gaseous TiF(OH)2, name: fluorodihydroxotitanium / binary-encounter-Bethe (BEB) theory on G0W0 levels//ωB97X-D3(BJ) (remark: not checked against measurements) / total electron ionization cross section at 10 eV: 0.0841 Å² / total electron ionization cross section at 12 eV: 0.182 Å² / total electron ionization cross section at 15 eV: 0.939 Å² / total electron ionization cross section at 20 eV: 2.69 Å² / total electron ionization cross section at 30 eV: 5.28 Å² / total electron ionization cross section at 50 eV: 7.81 Å²